DFT results

r2SCAN with spin–orbit coupling + Boltzmann transport with a constant mean free path run on Lu5Pb3 (#193), r2SCAN structure (remark: the same calculation in r2SCAN missed its lab check) finished: effective carrier density derived from the magnitude of the averaged Hall coefficient at 295 K = 0.563 ×10²² cm⁻³, Hall mobility μH at 295 K per nanometer of mean free path = 2.47 cm²/Vs
r2SCAN with spin–orbit coupling + Boltzmann transport with a constant mean free path run on CsCl-type PdAl, r2SCAN structure (remark: the same calculation in r2SCAN missed its lab check) finished: effective carrier density derived from the magnitude of the averaged Hall coefficient at 295 K = 9.62 ×10²² cm⁻³, Hall mobility μH at 295 K per nanometer of mean free path = 0.795 cm²/Vs
r2SCAN + Boltzmann transport with a constant mean free path run on spinel CuZr2S4, r2SCAN structure (remark: this method missed its lab check) finished: effective carrier density derived from the magnitude of the averaged Hall coefficient at 295 K = 0.763 ×10²² cm⁻³, Hall mobility μH at 295 K per nanometer of mean free path = 3.71 cm²/Vs
r2SCAN + Boltzmann transport with a constant mean free path run on SrNiGe (#62), r2SCAN structure, axes b < a < c (remark: this method missed its lab check; so anisotropic that a polycrystal's value can lie far from the mean) finished: effective carrier density derived from the magnitude of the averaged Hall coefficient at 295 K = 1.75 ×10²² cm⁻³, Hall mobility μH at 295 K per nanometer of mean free path = 1.36 cm²/Vs
PBEsol + Boltzmann transport with a constant mean free path run on Nb2OsB2 (#128), r2SCAN structure (remark: the same calculation in r2SCAN missed its lab check) finished: effective carrier density derived from the magnitude of the averaged Hall coefficient at 295 K = 3.89 ×10²² cm⁻³, Hall mobility μH at 295 K per nanometer of mean free path = 0.928 cm²/Vs
r2SCAN with spin–orbit coupling + Boltzmann transport with a constant mean free path run on LiRuSn4 (#140), r2SCAN structure (remark: the same calculation in r2SCAN missed its lab check; so anisotropic that a polycrystal's value can lie far from the mean) finished: effective carrier density derived from the magnitude of the averaged Hall coefficient at 295 K = 0.636 ×10²² cm⁻³, Hall mobility μH at 295 K per nanometer of mean free path = 4.58 cm²/Vs
PBEsol + Boltzmann transport with a constant mean free path run on Ni2TaGa (Fm-3m), r2SCAN structure (remark: the same calculation in r2SCAN missed its lab check; the lattice has imaginary phonons at 295 K in one or more functionals) finished: effective carrier density derived from the magnitude of the averaged Hall coefficient at 295 K = 2.19 ×10²² cm⁻³, Hall mobility μH at 295 K per nanometer of mean free path = 2.33 cm²/Vs
LAK + Boltzmann transport with a constant mean free path run on L21 Rh2CuSn, r2SCAN structure (remark: the same calculation in r2SCAN missed its lab check) finished: effective carrier density derived from the magnitude of the averaged Hall coefficient at 295 K = 1.48 ×10²² cm⁻³, Hall mobility μH at 295 K per nanometer of mean free path = 3.15 cm²/Vs
HSE06 + Boltzmann transport with a constant mean free path run on CsCl-type CaPd, r2SCAN structure (remark: the same calculation in r2SCAN missed its lab check) finished: effective carrier density derived from the magnitude of the averaged Hall coefficient at 295 K = 4.77 ×10²² cm⁻³, Hall mobility μH at 295 K per nanometer of mean free path = 0.842 cm²/Vs
r2SCAN + Boltzmann transport with a constant mean free path run on ZrRuAs (P-62m), r2SCAN structure (remark: this method missed its lab check; so anisotropic that a polycrystal's value can lie far from the mean) finished: effective carrier density derived from the magnitude of the averaged Hall coefficient at 295 K = 0.927 ×10²² cm⁻³, Hall mobility μH at 295 K per nanometer of mean free path = 4.20 cm²/Vs
LAK + Boltzmann transport with a constant mean free path run on NaSnS2 (#166), r2SCAN structure (remark: the same calculation in r2SCAN missed its lab check; the lattice has imaginary phonons at 295 K in one or more functionals; so anisotropic that a polycrystal's value can lie far from the mean) finished: effective carrier density derived from the magnitude of the averaged Hall coefficient at 295 K = 7.86 ×10²² cm⁻³, Hall mobility μH at 295 K per nanometer of mean free path = 0.376 cm²/Vs
HSE06 + Boltzmann transport with a constant mean free path run on SrZn2Ge2 (#139), r2SCAN structure (remark: the same calculation in r2SCAN missed its lab check) finished: effective carrier density derived from the magnitude of the averaged Hall coefficient at 295 K = 1.91 ×10²² cm⁻³, Hall mobility μH at 295 K per nanometer of mean free path = 0.994 cm²/Vs
r2SCAN + Boltzmann transport with a constant mean free path run on LuPtP (#187), r2SCAN structure (remark: this method missed its lab check; the lattice has imaginary phonons at 295 K in one or more functionals) finished: effective carrier density derived from the magnitude of the averaged Hall coefficient at 295 K = 1.95 ×10²² cm⁻³, Hall mobility μH at 295 K per nanometer of mean free path = 1.96 cm²/Vs
r2SCAN with spin–orbit coupling + Boltzmann transport with a constant mean free path run on ZrMoGe (#62), r2SCAN structure, axes b < a < c (remark: the same calculation in r2SCAN missed its lab check) finished: effective carrier density derived from the magnitude of the averaged Hall coefficient at 295 K = 7.65 ×10²² cm⁻³, Hall mobility μH at 295 K per nanometer of mean free path = 0.351 cm²/Vs
HSE06 + Boltzmann transport with a constant mean free path run on Ir3Ge7 (#229), r2SCAN structure (remark: the same calculation in r2SCAN missed its lab check; its Fermi surface is small, so slight doping could change this greatly) finished: effective carrier density derived from the magnitude of the averaged Hall coefficient at 295 K = 0.0172 ×10²² cm⁻³, Hall mobility μH at 295 K per nanometer of mean free path = 8.47 cm²/Vs
HSE06 + Boltzmann transport with a constant mean free path run on AlB2-type niobium diboride, r2SCAN structure (remark: the same calculation in r2SCAN missed its lab check) finished: effective carrier density derived from the magnitude of the averaged Hall coefficient at 295 K = 5.19 ×10²² cm⁻³, Hall mobility μH at 295 K per nanometer of mean free path = 1.99 cm²/Vs